1. H segregated to the Σ11 (113)[1-10] symmetric tilt GB in face-centred cubic Cu, solute in interstitial positions, 4.72 per nm² of boundary area: DFT (r2SCAN) minimum H-Cu distance 1.76 angstrom, Q_Bader of solute H -0.27 e, expansion normal to the boundary relative to the clean boundary 0.08 angstrom